DFT results

r2SCAN gives intermetallic La2AgZn2 (C2/m, No. 12) a PDOS(E_F) of lanthanum 5d orbitals per eV per atom of La of 1.04, a PDOS(E_F) of lanthanum 4f orbitals per eV per atom of La of 0.12, a PDOS(E_F) of silver 4d orbitals per eV per atom of Ag of 0.048 and a PDOS(E_F) of zinc 3d orbitals per eV per atom of Zn of 0.010. r²SCAN+U gives CaCoO3 (P21/m) a b-axis hole effective mass of 3.6 m₀, a hole effective mass at 4° from the a axis of 6.1 m₀ and an effective hole mass along a direction tilted 4° from the normal to the a–b plane of 12 m₀.